Simulation summary

| crystal | system | theory | length of its O-Ta bond to the surface (before the kick) [Å] | Bader charge of the kicked O (before the kick) [e] | mean Bader charge of the Ta bonded to it (before the kick) [e] |
|---|---|---|---|---|---|
| initially bare cubic TaN(100), then modified (N replaced by O: 2.6 per nm²) | recoil ejection of O from the surface, kick along the outward normal to the O atom, which has 1 O-Ta bond to the surface and is outermost, 0.77 nm² cell at 0 K | r2SCAN | 1.72 | -0.93 | 2.43 |